Computed values

1. orthorhombic CsAuUTe3 (space group Cmcm, No. 63): r2SCAN+rVV10 closest Au–Te contact distance 2.73 Å, closest U–Te contact distance 3.05 Å, closest Cs–Te contact distance 3.81 Å
2. tetragonal La4YTe5 (space group I4/mmm, No. 139): r2SCAN+rVV10 closest Y–Te contact distance 3.05 Å, closest La–Te contact distance 3.21 Å
3. monoclinic CaNb2O6 (calcium metaniobate) (space group C2/m, No. 12): DFT-r2SCAN closest Nb–O contact distance 1.81 Å, closest Ca–O contact distance 2.33 Å
4. triclinic Ta2OTe4Br10 (space group P-1, No. 2): r2SCAN+rVV10 closest Ta–O contact distance 1.88 Å, closest Ta–Br contact distance 2.47 Å, shortest Te–Te distance 2.71 Å
5. monoclinic Y4Sb2PSe (space group P2/m, No. 10): r2SCAN+rVV10 closest Y–P contact distance 2.86 Å, closest Y–Se contact distance 2.94 Å, closest Y–Sb contact distance 3.00 Å
6. monoclinic K2BaThSe4 (space group P2/m, No. 10): r2SCAN+rVV10 closest Th–Se contact distance 2.88 Å, closest Ba–Se contact distance 3.21 Å, closest K–Se contact distance 3.25 Å
7. orthorhombic Li2Pd3O4 (space group Immm, No. 71): DFT-r2SCAN closest Pd–O contact distance 2.03 Å, closest Li–O contact distance 2.12 Å
8. monoclinic NaCa2PbCl8 (space group P2/m, No. 10): r2SCAN+rVV10 closest Ca–Cl contact distance 2.68 Å, closest Pb–Cl contact distance 2.69 Å, closest Na–Cl contact distance 2.73 Å
9. tetragonal TaSb2 (tantalum diantimonide) (space group I4/mcm, No. 140): DFT-r2SCAN shortest Sb–Sb distance 2.89 Å, shortest Ta–Ta distance 2.92 Å
10. tetragonal Rh2InGa (space group P4/mmm, No. 123): DFT-r2SCAN closest Rh–Ga contact distance 2.70 Å, closest Rh–In contact distance 2.70 Å
11. TiV4Mo5 (space group P4/mmm): DFT-r2SCAN closest V–Mo contact distance 2.63 Å, closest Ti–Mo contact distance 2.73 Å
12. monoclinic Au2HfTe3 (space group C2/m, No. 12): r2SCAN+rVV10 closest Au–Te contact distance 2.65 Å, closest Hf–Te contact distance 2.89 Å
13. orthorhombic CoNbSe4 (space group Pmn2_1, No. 31): r2SCAN+rVV10 closest Co–Se contact distance 2.37 Å, closest Nb–Se contact distance 2.44 Å
14. cubic YPd2Ag (space group Fm-3m, No. 225): DFT-r2SCAN closest Pd–Ag contact distance 2.88 Å, closest Y–Pd contact distance 2.88 Å
15. orthorhombic CaThBr6 (space group Pmma, No. 51): r2SCAN+rVV10 closest Ca–Br contact distance 2.92 Å, closest Th–Br contact distance 2.94 Å
16. D022-MgAl3: DFT-r2SCAN shortest Al–Al distance 2.90 Å, closest Mg–Al contact distance 2.90 Å
17. rhombohedral CsNa(BH4)2 (space group R-3m, No. 166): DFT-r2SCAN closest B–H contact distance 1.22 Å, closest Na–H contact distance 2.40 Å, closest Cs–H contact distance 3.05 Å
18. Mg2Pt3Ga5 (space group Cmc21): DFT-r2SCAN closest Pt–Ga contact distance 2.51 Å, closest Mg–Pt contact distance 2.66 Å
19. orthorhombic Na2V3O5(PO4)2 (space group Pccn, No. 56): r2SCAN+U closest P–O contact distance 1.53 Å, closest V–O contact distance 1.60 Å, closest Na–O contact distance 2.31 Å
20. orthorhombic Y4GaAlO (space group Cmcm, No. 63): DFT-r2SCAN closest Y–O contact distance 2.28 Å, closest Y–Ga contact distance 3.01 Å, closest Y–Al contact distance 3.09 Å
21. orthorhombic Fe3Ni3Ga2 (space group Pmmm, No. 47): DFT-r2SCAN closest Ni–Ga contact distance 2.47 Å, shortest Fe–Fe distance 2.50 Å, closest Fe–Ni contact distance 2.53 Å
22. rhombohedral LaI2F (space group R3m, No. 160): r2SCAN+rVV10 closest La–F contact distance 2.47 Å, closest La–I contact distance 3.33 Å
23. SrTcMnP2 (space group I-4m2): DFT-r2SCAN closest Mn–P contact distance 2.36 Å, closest Tc–P contact distance 2.36 Å, closest Sr–P contact distance 3.26 Å
24. orthorhombic LaYPtZn (space group Amm2, No. 38): DFT-r2SCAN closest Pt–Zn contact distance 2.75 Å, closest Y–Zn contact distance 3.00 Å, closest La–Pt contact distance 3.06 Å
25. orthorhombic Sc4IrGe8 (space group Pmm2, No. 25): DFT-r2SCAN closest Ir–Ge contact distance 2.37 Å, shortest Ge–Ge distance 2.52 Å, closest Sc–Ge contact distance 2.79 Å
26. tetragonal Nb8PdSi2Sb4 (space group I-42m, No. 121): DFT-r2SCAN shortest Si–Si distance 2.49 Å, closest Nb–Si contact distance 2.62 Å, closest Pd–Sb contact distance 2.64 Å
27. Ca8Al2Bi (space group Immm): DFT-r2SCAN shortest Ca–Ca distance 3.20 Å, closest Ca–Al contact distance 3.25 Å, closest Ca–Bi contact distance 3.49 Å
28. orthorhombic AgZn5Al6 (space group Cmmm, No. 65): DFT-r2SCAN closest Zn–Al contact distance 2.77 Å, closest Ag–Al contact distance 2.81 Å
29. LiTlTcF6 (space group P-31c): DFT-r2SCAN closest Tc–F contact distance 1.94 Å, closest Li–F contact distance 2.04 Å, closest Tl–F contact distance 2.77 Å
30. tetragonal Nb2AlSb3 (space group P-4m2, No. 115): DFT-r2SCAN closest Al–Sb contact distance 2.71 Å, closest Nb–Al contact distance 2.87 Å, closest Nb–Sb contact distance 2.87 Å
31. monoclinic Au5AlSn2 (space group C2/m, No. 12): DFT-r2SCAN closest Au–Al contact distance 2.59 Å, closest Au–Sn contact distance 2.95 Å
32. monoclinic Cs3RbMg2Pb2 (space group Pm, No. 6): DFT-r2SCAN closest Mg–Pb contact distance 2.83 Å, closest Rb–Pb contact distance 4.03 Å, closest Cs–Pb contact distance 4.07 Å, shortest Cs–Cs distance 4.08 Å, closest Cs–Rb contact distance 4.09 Å